Computed values

C5H16N2O10P2 (space group P-1, triclinic) / rVV10 / lattice constant a 6.829 Å / cell length b 9.534 Å / unit-cell edge length c 10.51 Å / ρ_calc 1.782 g cm⁻³ / average nearest-neighbor distance 1.144 Å / minimum first-shell coordination distance d_min of O 0.981 Å
CuMnCeGe2 (space group I-4m2, tetragonal) / GGA-PBEsol / formation energy per atom -0.4 eV atom⁻¹
Ag2KPCl6 (space group R3, rhombohedral) / PET-MAD-S 1.6 (machine-learned potential) / K_0 9 GPa
cubic CsPbCl3 (space group Pm-3m) / r²SCAN / theoretical minimum direct band gap 2.471 eV
InAl3Sc2N6 (space group P1, triclinic) / PET-OMAD-S (machine-learned potential) / G_VRH 65.25 GPa / aggregate Young's modulus Y (VRH) 172.9 GPa / ν_H 0.325 / v_L (polycrystal) 7.804 km s⁻¹ / aggregate shear-wave velocity V_S 3.977 km s⁻¹ / Debye temperature from elastic constants 573.2 K
MgAg2SiSeTe3 (space group Cm, monoclinic) / GGA-PBEsol (remark: without LO-TO splitting) / highest optical phonon frequency at Γ 367 cm^-1
ZrLuNO2 (space group Imma, orthorhombic) / HSE06 / theoretical minimum direct band gap 1.571 eV / median energy of optical transitions 7.447 eV
CdNi8 (space group I4/mmm, tetragonal) / MACE-MPA-0 (machine-learned potential) / formation energy per atom 0.1 eV atom⁻¹
Al5AgNi (space group R3m, rhombohedral) / r²SCAN / ρ_calc 4.708 g cm⁻³ / average nearest-neighbor distance 2.680 Å / lattice constant a 2.814 Å / unit-cell edge length c 46.52 Å / avg. NN distance at the Al site (12 neighbors) 2.800 Å
selenious anhydride (space group Pmc2_1, orthorhombic) / HSE06+D3 / theoretical bandgap energy 5.2 eV
BiPd6Ta (space group P4/mmm, tetragonal) / HSE06 / V/N 16 Å³/atom
InPd6V (space group P4/mmm, tetragonal), external pressure of 2.5 GPa / WC / electronic DOS in a window of about ±0.2 eV centered on the Fermi energy 0.580 states/eV per atom / spin polarization around the Fermi energy 43.66 % / max. atomic spin moment m_s 0.601 μ_B